Crystal & Symmetry & Functional & Result \\
\hline
C$_{13}$H$_{16}$O$_{2}$ & No. 4 & r2SCAN+rVV10 & enthalpy of formation -0.2 eV atom⁻¹ \\
VMnCs$_{2}$Se$_{4}$ & No. 70 & r2SCAN+rVV10 & a-axis hole effective mass 1.2 m₀; c-axis hole effective mass 44 m₀ \\
Y3Au4Ga2 & C2/m & r2SCAN meta-GGA & EFG tensor eigenvalue V$_{zz}$ for Ga 11.4 ×10²¹ V/m²; EFG asymmetry parameter η at the Ga site 0.20; abs(C$_{Q}$) for Ga 47.3 MHz; highest Ga NQR frequency 23.8 MHz \\
C$_{4}$H$_{6}$Cl$_{2}$N$_{2}$OV & No. 2 & r2SCAN+rVV10 & Pugh's ductility index (B/G) 1.48; v$_{l}$ 3.47 km/s; shear-wave speed c$_{s}$ 2.07 km/s; mean acoustic wave velocity 2.29 km/s; T$_{Debye}$ 293 K; κ$_{L}$,min 0.78 W m-1 K-1 \\
Cs2KNbPo4 & I-42m & r2SCAN + spin-orbit coupling & hole-band spin splitting 13 meV; valence-band spin-splitting strength α$_{v}$ 0.30 eV Å; spin splitting Δ$_{CB}$ 5 meV; CB spin-splitting coefficient α 0.18 eV Å \\
Rb$_{2}$GeTeO$_{6}$ & No. 146 & r2SCAN meta-GGA & d$_{NN}$(Ge–O) 1.92 Å; d$_{NN}$(Te–O) 1.95 Å; d$_{NN}$(Rb–O) 2.65 Å \\
Al$_{3}$Ru$_{4}$Hf & No. 47 & r2SCAN meta-GGA & position of the reflectivity dip 640 nm; reflectivity at the dip 33 % \\
TiCrAgS$_{4}$ & No. 10 & r2SCAN meta-GGA & electron m* (∥ b) 0.26 m₀; effective mass of electrons in the [10$\bar{1}$] direction 1.1 m₀; electron mass in a direction 24° away from the perpendicular to the b–c plane 27 m₀ \\
Sn$_{2}$Ga$_{2}$In$_{3}$ & No. 12 & r2SCAN meta-GGA & small-sphere absorption in water over the 400–700 nm range 5.3 μm²/μm³; small-sphere absorption in water over the 700–1350 nm range 1.6 μm²/μm³ \\
RbFrAs$_{3}$ & No. 69 & r2SCAN+rVV10 shifted to the HSE06 gap & long-wavelength index of refraction 2.72; clamped-ion dielectric permittivity ε(∞) 7.39; optical anisotropy Δn in the long-wavelength limit 0.846; 589 nm birefringence 1.138; direct optical absorption onset E$_{onset}$ at 1 μm⁻¹ 1.13 eV; theoretical absorption onset energy minus bandgap 0.28 eV \\
PtPdNb$_{6}$ & No. 200 & r2SCAN meta-GGA & real part of the dielectric constant at a wavelength of 633 nm -6.0; ε″(633 nm) 35 \\
W$_{2}$NCl$_{8}$ & No. 2 & r2SCAN+U+rVV10 shifted to the HSE06 gap & refractive index for 589 nm light polarised at an angle of 27° to the b-axis 2.41; refractive index at 589 nm in a direction 33° from the a axis 2.78; n at 589 nm along the indicatrix axis 18° from the crystallographic c axis 3.46 \\
RuAg$_{3}$O$_{3}$F$_{3}$ & No. 146 & r2SCAN meta-GGA & mean net atomic charge of Ag from Bader analysis 0.85 e; mean net atomic charge of Ru from Bader analysis 2.20 e; mean net atomic charge of O from Bader analysis -0.86 e; mean net atomic charge of F from Bader analysis -0.72 e \\
Ga$_{3}$RhY$_{2}$ & No. 194 & r2SCAN meta-GGA & bare plasma frequency ω$_{pl}$ 2.24 eV; r.m.s. Fermi speed 2.70 ×10⁵ m/s; ρλ 31.2 ×10⁻¹⁶ Ω m²; ħω_p,min 2.04 eV; largest intraband plasma frequency 2.58 eV; ρλ product along the best axis 22.9 ×10⁻¹⁶ Ω m² \\
ZrCrCa$_{2}$O$_{6}$ & No. 14 & r2SCAN+U & single-crystal elastic constant C44 103 GPa; single-crystal elastic constant C55 89.6 GPa; single-crystal elastic constant C66 108 GPa; single-crystal elastic constant C15 4.4 GPa; single-crystal elastic constant C25 6.1 GPa; single-crystal elastic constant C35 -6.8 GPa \\
Y2CoNiGe4 & Amm2 & r2SCAN meta-GGA & bulk elastic modulus 113 GPa \\